Calculated properties

compound & symmetry & system & functional & remark & result \\
\hline
ScB4 & P4/mbm & (111) surface, ending in half a plane of Sc over 2 B & r2SCAN & - & outward shift δz of outer Sc atoms with respect to mid-slab -0.47 Å \\
F7 Li1 Sb2 & Pnma, orthorhombic & - & r2SCAN+rVV10 & - & IE (monolayer) 8.44 eV; electron affinity (EA) of a single layer 3.92 eV; layer thickness z$_{max}$ − z$_{min}$ from atomic coordinates 7.26 Å; repeat distance per layer in the bulk 7.18 Å; shortest interlayer contact 2.67 Å \\
Ir1 O6 Y3 & R-3, rhombohedral & oxygen self-interstitial (O$_\text{i}$), at the chemical potential limit most favorable to the defect & r2SCAN with HSE06 band edges & further charges may be stable & defect formation energy at the valence band maximum (q = 0) 1.21 eV; defect formation energy at the valence band maximum (q = -1) 2.31 eV; defect formation energy at the valence band maximum (q = -2) 3.60 eV \\
Sr2Mn3Sb2O2 & I4/mmm & - & r2SCAN & - & net spin moment 0.00 μ_B/atom \\
2H-AlN & - & pair made of the nitrogen self-interstitial and the nitrogen self-interstitial (N$_\text{i}$–N$_\text{i}$) & HSE06 & - & net spin magnetic moment m$_s$ at defect charge +2 0 Bohr magnetons; net spin magnetic moment m$_s$ at defect charge +1 1 Bohr magnetons; net spin magnetic moment m$_s$ at defect charge 0 0 Bohr magnetons; net spin magnetic moment m$_s$ at defect charge -1 1 Bohr magnetons; net spin magnetic moment m$_s$ at defect charge -2 0 Bohr magnetons \\
ordered CdTe$_{0.8}$S$_{0.2}$ & R3m, rhombohedral & (11-20) slab, terminated by Cd$_5$Te$_4$S over Cd$_5$Te$_4$S & r2SCAN+rVV10 & - & scalar surface stress ½ Tr f (positive if tensile) 0.4 N/m \\
Ca2V3O8 & C2/m & - & r2SCAN+U & - & energy above hull (E$_{hull}$) 23 meV atom⁻¹; density 3.83 g/cm³ \\
hexagonal GeO$_2$ & - & oxygen vacancy (V$_\text{O}$) & PBE0 & - & transition level ε(0/+2) measured from the VBM 2.90 eV \\